Computed values

r²SCAN run on Ba₄Nb₂O₉ [P321] finished: bulk modulus B = 80 GPa
PBEsol run on Zr₆FeAl₂ [P-62m] finished: magnetic moment per atom = 0.00 μ_B/atom
an optimally tuned hybrid with spin-orbit coupling run on stannite Cu₂ZnSiTe₄ [I-42m] finished: calculated bandgap = 1.06 eV [observed: band gap = 1.47 eV (tetragonal)]
r²SCAN+rVV10 run on Cu₂HgSnTe₃S [Cm], neutral S vacancy (V_S), S-rich growth conditions finished: defect formation energy = 1.88 eV
r²SCAN run on NiAs₂O₆ [P-31m], neutral O vacancy (V_O), O-rich growth conditions finished: defect formation energy = 3.86 eV
r²SCAN run on ZrBeB [P6₃/mmc] finished: magnetic moment per atom = 0.00 μ_B/atom
r²SCAN run on Gd₂Co₂In [Cmmm] finished: V/N = 21.4 Å3/atom
HSE06 run on N-phase sodium niobate finished: E_form = -2.59 eV atom⁻¹ [observed: NaNbO3 (Pbcm): formation enthalpy = -1315.9 kJ/mol (298 K)]
r²SCAN+rVV10, averaged at 300 K run on Cu₂CdSiSe₂S₂ [C2] finished: direction-averaged hole mass = 0.94 m_e
PBEsol run on BaTaS₃(21-30) surface [P6₃/mmc] finished: workfunction = 3.73 eV
r²SCAN run on MgPt₅Si(111) surface [P4/mmm] finished: workfunction = 4.95 eV
r²SCAN, with faces that a learned potential relaxed and DFT didn't run on SrPdGa₃ [Cmcm], face: (0 1 0) finished: 5 nm particle formation energy from slabs optimized with a machine learning potential rather than DFT = -0.484 eV atom⁻¹
r²SCAN run on CoNi₆Cu [R-3m] finished: bulk modulus B = 208 GPa
r²SCAN run on La₂Rh₃Ge [R-3m] finished: V/N = 19.0 Å3/atom
r²SCAN+rVV10 run on SbTe₂(01-11) surface [P-3m1] finished: workfunction = 4.76 eV
r²SCAN run on Sc₇Ge₂Te₂ [Imm2] finished: specific surface energy of the easiest face in its most favourable termination = 0.40 J/m^2, work function ϕ of the energetically favoured termination of the easiest-to-form crystal face = 4.04 eV
RPBE run on Zr₃In(111) surface [Pm-3m] finished: energy of hydrogen adsorption with the revised Perdew–Burke–Ernzerhof (RPBE) functional = -1.11 eV
r²SCAN run on HfOsAs(110) surface [F-43m] finished: workfunction = 3.75 eV
HSE06 run on Sr₇Cu₈ZnO₁₆ [Cm] finished: calculated bandgap = 2.14 eV
r²SCAN+rVV10, against HSE06's band edges run on Ge4TeSe3 [Pmn21], Sn on Te's site finished: donor CTL below the CB minimum = 0.70 eV, acceptor charge transition level referenced to the VBM = 0.29 eV, ionization energy of the deepest defect level, measured from the nearer band edge = 0.35 eV
r²SCAN run on MnZr₂₇Te₂₆ [P-6m2] finished: crystallographic density D_x = 7.41 g/cm^3, E_hull (compound itself excluded from the hull) = 53 meV/atom, E_coh = 4.95 eV atom⁻¹, total DOS at the Fermi energy = 0.17 per eV per atom
r²SCAN+rVV10 run on ZnMoB4C16N16 [P-3m1] finished: E_form = 0.21 eV atom⁻¹
the study of doping limits (r²SCAN, against HSE06's band edges) run on In7AlAs8 [F-43m] finished: E_CBM − E_pin for n-type doping = -1.07 eV, p-type dopability limit above the valence band edge = -0.41 eV
r²SCAN+rVV10 run on Cs₂Pd₂Au [R-3m] (remark: the magnetic order is undecided) finished: maximum local magnetic moment = 0.01 μ_B, magnetic polarization J = 0.02 T, abs(P(E_F)) = 16 %